Computed values

| compound | space group | theory | result |
|---|---|---|---|
| AlB₆N₇ | R3 | TASK | me* 0.85 mₑ |
| Mg₄Pt₂PdZn | R-3m | PET-OMat-S (machine-learned potential) | elastic stiffness constant C44 28.41 GPa; VRH Poisson's ratio 0.359; aggregate compressional wave velocity VP 3.969 km s⁻¹; speed of sound (shear waves, polycrystal) 1.862 km s⁻¹; Debye temperature from elastic constants 245.9 K |